{"compound": "NbMoSi4", "space_group": "No. 12", "method": "HSE06", "bulk modulus [GPa]": 206}
{"compound": "Ba5SSe4", "space_group": "No. 71", "method": "PBEsol", "bulk modulus [GPa]": 41}
{"compound": "Mg2SnSiN4", "space_group": "I-4", "method": "PET-OMAD-S (machine-learned potential)", "bulk modulus [GPa]": 147}
{"compound": "Tl4InBr3I2", "space_group": "No. 12", "method": "PBEsol", "bulk modulus [GPa]": 17}
{"compound": "CsNaTe", "space_group": "No. 187", "method": "vdW-DF3-opt1", "bulk modulus [GPa]": 16}
{"compound": "Pt4SeS3", "space_group": "No. 121", "method": "PBEsol", "bulk modulus [GPa]": 140}
{"compound": "MgTi2B6", "space_group": "No. 191", "method": "PET-MAD-S 1.6 (machine-learned potential)", "bulk modulus [GPa]": 167}
{"compound": "TaCu5", "space_group": "No. 189", "method": "PET-MAD-S 1.6 (machine-learned potential)", "bulk modulus [GPa]": 156}
{"compound": "Zr4PdAu", "space_group": "I422", "method": "LDA", "bulk modulus [GPa]": 150}
{"compound": "LiSi2As3", "space_group": "No. 44", "method": "HSE06", "bulk modulus [GPa]": 58}
{"compound": "Na3La2AcTe6", "space_group": "No. 12", "method": "PET-OMat-S (machine-learned potential)", "bulk modulus [GPa]": 25}
{"compound": "LaMgPd2Zn", "space_group": "I-4m2", "method": "PET-MAD-S 1.6 (machine-learned potential)", "bulk modulus [GPa]": 82}
{"compound": "Au3Ag2In", "space_group": "No. 187", "method": "HSE06", "bulk modulus [GPa]": 99}
{"compound": "Pt4Cu3", "space_group": "No. 146", "method": "PBEsol", "bulk modulus [GPa]": 234}
{"compound": "BaMgAg2V2O8", "space_group": "No. 147", "method": "PBEsol", "bulk modulus [GPa]": 92}
{"compound": "La3Sn", "space_group": "No. 139", "method": "PET-OMAD-S (machine-learned potential)", "bulk modulus [GPa]": 44}
{"compound": "HgMg3S4", "space_group": "No. 160", "method": "PBEsol", "bulk modulus [GPa]": 58}
{"compound": "Cd5SeTe4", "space_group": "I-4", "method": "PBEsol", "bulk modulus [GPa]": 43}
{"compound": "RbRhO2", "space_group": "No. 166", "method": "PBEsol", "bulk modulus [GPa]": 128}
{"compound": "HfVW2", "space_group": "No. 216", "method": "HSEsol", "bulk modulus [GPa]": 233}
{"compound": "MgHg3Te4", "space_group": "No. 215", "method": "r²SCAN", "bulk modulus [GPa]": 39}
{"compound": "VMoAs2", "space_group": "P-3m1", "method": "PBEsol", "bulk modulus [GPa]": 181}
{"compound": "Ta2Cu2Si2AsP", "space_group": "P4mm", "method": "PBEsol", "bulk modulus [GPa]": 169}
{"compound": "Ca3PIBr2", "space_group": "No. 123", "method": "SevenNet-0 (machine-learned potential)", "bulk modulus [GPa]": 41}